indium(I) bromide (Cmcm), substitutional Cd impurity at the In site, 1 in 12 by PBEsol+D3 (remark: doubtful) => net spin moment of the cell 0.264 μB, largest spin moment on one atom 0.083 μB